First-principles data

(2×2)-O_hcp/Ru(0001) at θ_O = 0.25, surface Ru atom (bonded to 9 Ru, and to O of the adsorbate; 1.2 Å below the adsorbate-free surface's top heavy atom) beside intact adsorbed SOCl2, at a coverage of 0.99/nm²
functional: r2SCAN ΔSCF on r2SCAN+rVV10 geometries
remark: at best metastable, as a reacted form is lower
core-level Ru 3d5/2 binding energy (from the Fermi level, calibrated to one measured line): 279.67 eV
core-level Ru 3d5/2 binding-energy shift (relative to the substrate's own line): -0.32 eV
initial-state part of the Ru 3d5/2 shift (relative to the substrate's own line): -0.27 eV
final-state (screening) part of the Ru 3d5/2 shift (relative to the substrate's own line): -0.05 eV